## Cs2CuF4 (cesium copper fluoride) (space group No. 64)
DFT-PBE results
density ρ: 4.55 g/cm^3
formation energy with respect to competing phases: -35 meV atom⁻¹
cohesive energy (E_coh): 3.64 eV atom⁻¹

## AgTeO3 (space group P21/m)
DFT-HSE06 results
ΔEf: -0.68 eV atom⁻¹

## S2SeZr (space group No. 62)
DFT-r2SCAN results
ΔEf: -1.37 eV atom⁻¹

## K4EuMgTe4 (space group I222)
DFT-PBE results
largest local moment: 6.85 Bohr magnetons
Js: 0.19 T
energy advantage of parallel spin alignment over the best alternative arrangement: 0.0 meV per magnetic atom

## Mn-Ta-Ga compound Mn2TaGa (space group No. 225)
DFT-r2SCAN results
incompressibility: 114 GPa

## gamma-HZr (space group No. 131)
DFT-r2SCAN results
ΔEf: -0.49 eV atom⁻¹

## Cs2LiMoCl6 (space group P-3m1)
r2SCAN+U+rVV10 results
net magnetization: 0.00 μB/atom

## AsB2GaO6 (space group No. 5)
DFT-r2SCAN results
incompressibility: 34 GPa

## NiFeO(PO4) (space group C2/c), transition: Néel
r2SCAN+U fit to orders results
MFA antiferromagnetic transition temperature T_N by energy-mapping analysis: 361 K
Curie-Weiss temperature from energy mapping: -313 K
magnon bandwidth from energy mapping: 52 meV
spin-wave velocity vsw from exchange constants fitted to different magnetic orders: 17.5 km s⁻¹

## InAcTe2 (indium actinium telluride) (space group No. 225)
DFT-r2SCAN results
computed bandgap: 0.73 eV

## LiGaO2 (space group I-42d)
PBEsol, Reuss's bound at 300 K results
Reuss-averaged bulk modulus at 300 K (PBEsol): 85.8 GPa

## CsLuHf2O6 (cesium lutetium hafnium oxide) (space group No. 164)
r2SCAN+rVV10 results
net magnetization: 0.00 μB/atom

## NaFeCr2O8 (sodium iron chromium oxide) (space group No. 12)
r2SCAN+U results
largest local moment: 3.99 Bohr magnetons
Js: 0.00 T
energy advantage of parallel spin alignment over the best alternative arrangement: -7 meV per magnetic atom

## Sr2AgFeO6 (space group I4/m)
r2SCAN+U results
density ρ: 5.92 g/cm^3
DOS at the Fermi level: 0.204 per eV per atom

## Y2MnFe2Si5 (yttrium manganese iron silicide) (space group No. 128)
DFT-PBEsol results
net magnetization: 0.11 μB/atom

## Dy-Rh-Sn compound Dy2Rh2Sn (space group No. 127)
DFT-PBE results
mean atomic volume: 21.2 Å³/atom